DFT results

Cu2ZnSnS4 (space group I-42m), Al substituting for Zn, 1 in 4 | PBE+D3(BJ) (remark: doubtful) | total spin magnetic moment of the cell 0.455 μ_B | max. atomic spin moment ms 0.051 μ_B